First-principles data

compound	space group	method	remark	ΔH_mix relative to Li₂O (Fm3̄m) and Li₂S (Fm3̄m) [meV/atom]
Li₄SO	#123	GGA-PBE	doubtful: the cell and its end members may not have kept one structure	120.8